Computed values

When CH3O(ads) → HCHO(ads) + H(ads) on Si-terminated TaSi2(10-12) is calculated with r²SCAN+rVV10//rev-vdW-DF2 (remark: the same calculation in rev-vdW-DF2 missed its lab check), the Ea from the adsorbed reactant is 1.64 eV.
We ran rev-vdW-DF2 on the elementary step AlH(CH3)Cl* → AlH(CH3)* + Cl* at the Al/Co-terminated (110) surface of CoAl (remark: this method missed its lab check) and found that its Ea from the adsorbed reactant is 0.06 eV and its transition-state energy relative to the gas-phase reactant is -2.67 eV.
We ran r²SCAN+rVV10//rev-vdW-DF2 on the reaction Zn(C2H5)(hfac)* → Zn(hfac)* + C2H5* on Cu(111) (hfac: hexafluoroacetylacetonate) (remark: the same calculation in rev-vdW-DF2 missed its lab check) and found that its Ea from the adsorbed reactant is 0.22 eV and its transition-state energy relative to the gas-phase reactant is -1.38 eV.
We ran rev-vdW-DF2 on MoI* → Mo* + I* on O-precovered Mo(110) (8.0 O/nm²) (supercell area of 1.12 nm²) (remark: this method missed its lab check on clean surfaces' barriers; the layer rearranges into a higher form than its reference, and a lower one may exist; the barrier may be too high, as the path starts above the reactants' lowest state) and found that its Ea from the adsorbed reactant is 0.95 eV and its ETS − E(separately adsorbed products) is 0.61 eV.
When the transfer of one iodine atom from adsorbed CH3I to the Mo/N-terminated β-Mo2N(001) surface to leave adsorbed CH3 is calculated with RPBE//rev-vdW-DF2, the Ea from the adsorbed reactant is 0.34 eV and the transition-state energy relative to the gas-phase reactant is -0.03 eV.
We ran optB88-vdW//rev-vdW-DF2 on Ta(CH3)Br4* dissociation to TaBr4* + CH3* on Al3Ta(110)-Al (remark: the same calculation in rev-vdW-DF2 missed its lab check) and found that its Ea from the adsorbed reactant is 0.29 eV.
We ran optB88-vdW//rev-vdW-DF2 on the reaction cyclo[C(CH)CHCHCHCH]* → cyclo[CCHCHCHCH]* + CH* on Ni-terminated δ-Ni2Si(100) (axes b < a < c) (remark: the same calculation in rev-vdW-DF2 missed its lab check) and found that its Ea from the adsorbed reactant is 2.02 eV.
We ran r²SCAN+rVV10//rev-vdW-DF2 on HCHO(ads) → CH2(ads) + O(ads) on Si-terminated Mo5Si3(110) (remark: the same calculation in rev-vdW-DF2 missed its lab check) and found that its Ea from the adsorbed reactant is 1.17 eV and its transition-state energy relative to the gas-phase reactant is -0.96 eV.
We ran rev-vdW-DF2 on the reaction Al(CH3)3Cl(a) → Al(CH3)3(a) + Cl(a) on Al-terminated γ-TiAl(110) (remark: this method missed its lab check; only an estimate, as no saddle converged) and found that its Ea from the adsorbed reactant is 0.41 eV.
When *SiHCl2 → *SiHCl + *Cl on t-WSi2(112) (tetragonal phase, Si-terminated) is calculated with r²SCAN+rVV10//rev-vdW-DF2 (remark: the same calculation in rev-vdW-DF2 missed its lab check; the surface itself rearranges), the Ea from the adsorbed reactant is 0.62 eV.
We ran optB88-vdW//rev-vdW-DF2 on the decomposition of surface-bound H2O to surface-bound OH and H on Rh(111) with 7.0 coadsorbed Cl atoms per nm² (supercell area of 1.01 nm²) (remark: the same calculation in rev-vdW-DF2 missed its lab check on clean surfaces' barriers) and found that its Ea from the adsorbed reactant is 1.57 eV, its ETS − E(separately adsorbed products) is 0.54 eV, its transition-state energy relative to the gas-phase reactant is 0.89 eV and its ΔETS relative to the clean surface (gas-phase reference for both) is 0.45 eV.
When the elementary step CH3NCH2* → CH2NCH2* + H* at the Ni/Si-terminated (111) surface of NiSi is calculated with optB88-vdW//rev-vdW-DF2 (remark: the same calculation in rev-vdW-DF2 missed its lab check), the Ea from the adsorbed reactant is 1.06 eV and the transition-state energy relative to the gas-phase reactant is -1.35 eV.
When the reaction SiF2(CH3)2* → SiF(CH3)2* + F* on W(110) is calculated with rev-vdW-DF2 (remark: this method missed its lab check; DFT didn't follow the whole path), the Ea from the adsorbed reactant is 0.33 eV and the transition-state energy relative to the gas-phase reactant is -0.10 eV.
We ran rev-vdW-DF2 on RuH(PF3)4* dissociation to RuH(PF3)3* + PF3* on RuAl(100)-Al (remark: this method missed its lab check) and found that its Ea from the adsorbed reactant is 1.05 eV.
We ran RPBE//rev-vdW-DF2 on cyclo[C(CH3)(SiH2)CHCHCHCH]* → MeCp* + SiH2* on Si-terminated PtSi(011) (b < a < c) and found that its Ea from the adsorbed reactant is 0.92 eV.
When splitting of Al(C2H5)3F* into Al(C2H5)2F* + C2H5* on the mixed aluminum/rhodium-terminated RhAl(110) surface is calculated with rev-vdW-DF2 (remark: this method missed its lab check; a bond is so stretched that an adsorbate may be little more than its pieces), the Ea from the adsorbed reactant is 0.12 eV.
When the formation of SiBr2* and an adsorbed iodine atom from SiBr2I* on silicon-terminated C49-type TiSi2(021) (Miller indices for a < c < b) is calculated with rev-vdW-DF2 (remark: this method missed its lab check; the surface itself rearranges; a bond is so stretched that an adsorbate may be little more than its pieces; a lower path, on which other bonds change too, may exist; the barrier may be far too high, as the path may not begin at the reactant's lowest pose), the Ea from the adsorbed reactant is 0.50 eV.
When the reaction Ru(CH3C(O)CHC(CH2)O)(acac)* → Ru(acac)* + CH3C(O)CHC(CH2)O* on Ru(10-11) (acac: acetylacetonate) is calculated with RPBE//rev-vdW-DF2, the Ea from the adsorbed reactant is 1.07 eV.
When the reaction I2* → 2 I* on Si-terminated tetragonal MoSi2(112) is calculated with RPBE//rev-vdW-DF2 (remark: the saddle is mainly another motion than the bond's breaking), the Ea from the adsorbed reactant is 0.11 eV and the transition-state energy relative to the gas-phase reactant is -0.68 eV.
When Al(CH3)3* dissociation to Al(CH3)2* + CH3* on the Al termination of θ-CuAl2(001) at a precoverage of 21.9 Cu atoms nm⁻² (supercell area of 1.46 nm²) is calculated with r²SCAN+rVV10//rev-vdW-DF2 (remark: the same calculation in rev-vdW-DF2 missed its lab check on clean surfaces' barriers; the surface itself rearranges; the layer rearranges into a lower form than its reference; an adsorbed state may be short-lived; the layer has a lower arrangement that the search missed; the barrier may be too high, as the path starts above the reactants' lowest state; counts from the reactant's rearranged layer; the top may be too high, as its layer is in a higher form than the reactant's; the layer is metastable), the Ea from the adsorbed reactant is 0.40 eV.
We ran RPBE//rev-vdW-DF2 on SiHF3(ads) → SiF3(ads) + H(ads) on Si-terminated CoSi2(111) (remark: DFT didn't follow the whole path) and found that its Ea from the adsorbed reactant is 0.70 eV and its transition-state energy relative to the gas-phase reactant is 0.79 eV.
When AlH(CH3)2Br(ads) → Al(CH3)2Br(ads) + H(ads) on Al-terminated Al3Ti(110) is calculated with rev-vdW-DF2 (remark: this method missed its lab check; the top lies below the separated reactants or products), the Ea from the adsorbed reactant is 0.06 eV.
When the reaction Ir(cod)* → Ir(cyclo[CCH2CH2CHCHCH2CH2CH])* + H* on Si-terminated IrSi(011) (axes b < a < c) (cod: 1,5-cyclooctadiene) is calculated with r²SCAN+rVV10//rev-vdW-DF2 (remark: the same calculation in rev-vdW-DF2 missed its lab check), the Ea from the adsorbed reactant is 1.36 eV.
We ran optB88-vdW//rev-vdW-DF2 on the acetylacetonate detachment step on Al–Ni-terminated NiAl(110) (Al(N(CH3)2)2(acac)* → Al(N(CH3)2)2* + acac*) (acac: acetylacetonate) (remark: the same calculation in rev-vdW-DF2 missed its lab check; the saddle has no imaginary mode on a rigid slab; the barrier may be too low, as DFT didn't follow the whole path; the saddle is mainly another motion than the bond's breaking) and found that its Ea from the adsorbed reactant is 1.20 eV and its transition-state energy relative to the gas-phase reactant is -1.02 eV.
When the reaction SiH2I2* → SiH2I* + I* on Si-terminated ZrSi2(021) (axes c < a < b) is calculated with rev-vdW-DF2 (remark: this method missed its lab check), the Ea from the adsorbed reactant is 0.02 eV and the transition-state energy relative to the gas-phase reactant is -0.68 eV.
When the elementary step SiClCH2CHCH2* → SiCH2CHCH2* + Cl* at the Co/Si-terminated (100) surface of CoSi is calculated with RPBE//rev-vdW-DF2 (remark: close to its periodic image, so may depend on the cell's size), the Ea from the adsorbed reactant is 0.37 eV.
When the dissociation of Al(N(CH3)2)(Me-amd)* into Al(Me-amd)* and N(CH3)2* on Al/Sc-terminated Al3Sc(111) (Me-amd: N,N'-dimethylacetamidinate) is calculated with r²SCAN+rVV10//rev-vdW-DF2 (remark: the same calculation in rev-vdW-DF2 missed its lab check), the Ea from the adsorbed reactant is 1.20 eV.
We ran r²SCAN+rVV10//rev-vdW-DF2 on the surface reaction CH2CC(a) → CH2(a) + C2(a) on Si-terminated MnP-structured RhSi(011) (axes b < a < c) (remark: the same calculation in rev-vdW-DF2 missed its lab check) and found that its Ea from the adsorbed reactant is 1.39 eV.
When CH3CH(C)NC(CH3)NCH(CH)CH3* dissociation into CH3CH(C)NC(CH3)N* and CH3CHCH* on Co(0001) is calculated with optB88-vdW//rev-vdW-DF2 (remark: the same calculation in rev-vdW-DF2 missed its lab check), the Ea from the adsorbed reactant is 0.94 eV.
We ran optB88-vdW//rev-vdW-DF2 on the reaction SiHCl2* → SiHCl* + Cl* on Si-terminated HfSi(210) (axes b < c < a) (remark: the same calculation in rev-vdW-DF2 missed its lab check) and found that its Ea from the adsorbed reactant is 0.10 eV.
When SiOC(CF3)(CHC(CF3)(O))* → hfac* + Si* on the Ir(111) surface (hfac: hexafluoroacetylacetonate) is calculated with rev-vdW-DF2 (remark: this method missed its lab check), the Ea from the adsorbed reactant is 0.66 eV.
When the reaction Mo(CH3NCH2)* → Mo* + CH3NCH2* on Si-terminated Mo3Si(110) is calculated with RPBE//rev-vdW-DF2, the Ea from the adsorbed reactant is 1.16 eV.